First-principles data

We ran PBEsol+DMFT on TaV in P4/nmm, tetragonal and found that its largest paramagnetic-state d-shell local moment at long times is 0.404 Bohr magnetons, its largest instantaneous d-shell magnetic moment is 1.913 Bohr magnetons and its quasiparticle mass enhancement is 1.258.
We ran PBEsol+DMFT on 2H-VS₂ in P6₃/mmc, hexagonal and found that its largest paramagnetic-state d-shell local moment at long times is 0.470 Bohr magnetons, its largest instantaneous d-shell magnetic moment is 1.805 Bohr magnetons and its quasiparticle mass enhancement is 1.496.
We ran PBEsol+DMFT on Ni₅MnPtFe in P4/mmm, tetragonal and found that its largest paramagnetic-state d-shell local moment at long times is 3.600 Bohr magnetons and its largest instantaneous d-shell magnetic moment is 3.755 Bohr magnetons.
When CoTe₅ in P2/m, monoclinic is calculated with PBEsol+DMFT, the largest paramagnetic-state d-shell local moment at long times is 0.345 Bohr magnetons, the largest instantaneous d-shell magnetic moment is 1.353 Bohr magnetons and the quasiparticle mass enhancement is 1.271.